the aqueous cleavage of the Ta-O bond of TaO(OH)2-OTaO(OH)2 (a cluster model of Ta2O5) by H3PO4, 6 further explicit waters, etchant at 1 mol/L, a path on which the metal first binds the new group
functional: ωB97M-V/C-PCM//B3LYP-D4
remark: this method missed its lab check; the metal has fewer neighbors than in many solids, so may react far more easily than its film; the metal may hold too few waters; ωB97M-V's barriers on metals are below measured ones; forms with a further bridge, which can be much lower, were left out
Gibbs free energy of activation ΔG‡ at 25 °C for the greatest climb from the reactants or any previously reached minimum: 79.1 kJ/mol
log10 of the reaction rate per bond in 1/s from the Eyring equation at 25 °C with 1 M etchant: -1.1